DFT results

With HSE06 on r²SCAN+rVV10 geometries, we obtain for scandium and tungsten co-doped o-HfO2 (Pbcn), dopant contents 6.25% Sc and 3.12% W of cation sites (stress-free, one quasi-random Hf29Sc2WO64 cell) (remark: not checked against measurements) an energy relative to the polar Pca21 phase of -16.7 meV per formula unit.
With DFT (LDA), we obtain for the P21/c monoclinic phase of Hf0.75Zr0.25O2 with Ti dopants occupying 3.12% of cation sites (stress-free, one quasi-random Hf23Zr8TiO64 cell) (remark: not checked against measurements) an energy relative to the polar Pca21 phase of -49.0 meV per formula unit.
With DFT (r2SCAN), we obtain for potassium-doped Hf0.5Zr0.5O2, antipolar orthorhombic phase (Pbca), 6.25% of cation sites doped, 4.69% of oxygen sites vacant as compensation (stress-free, one quasi-random Hf15Zr15K2O61 cell) (remark: not checked against measurements; a more distorted form of the stress-free polar phase is lower) an energy relative to the polar Pca21 phase of -25.3 meV per formula unit.
With r²SCAN+rVV10, we obtain for the tetragonal (P42/nmc) phase of HfO2 doped with Cr on 12.5% of cation sites, with 3.12% of the O sites vacant for charge compensation (stress-free, one quasi-random Hf28Cr4O62 cell) (remark: this method missed its lab check; the tetragonal cell is distorted, and is tetragonal only on average) an energy relative to the polar Pca21 phase of -1.5 meV per formula unit.